Q: What does LAK + Landauer transport give for the Σ57 (774)[1-10] symmetric tilt grain boundary in bcc W (remark: the same calculation in r2SCAN missed its lab check)?
A: The area-specific resistance is 1.84 fΩ m², the mean probability of electron backscattering at the interface is 57.3 % and the Landauer G/A is 0.3109 ×10¹⁵ S/m².

Q: What does r²SCAN + Landauer transport give for the Σ7 (111) twist grain boundary in fcc Rh (remark: this method missed its lab check)?
A: The area-specific resistance is 0.261 fΩ m², the mean probability of electron backscattering at the interface is 36.6 % and the Landauer G/A is 1.402 ×10¹⁵ S/m².